Crystal	Symmetry	System	Functional	Remark	ΔE_f [eV per atom]	measured
Ti3TaSi8	C222	-	SCAN	doubtful: it includes the strain energy of another functional's geometry	-0.50	-
phenacite-type Ge3N4	-	initialized in the P63 phase	GGA-PBEsol	doubtful	-0.14	Ge3N4 (phase not stated): formation enthalpy -68.2 kJ/mol (298 K)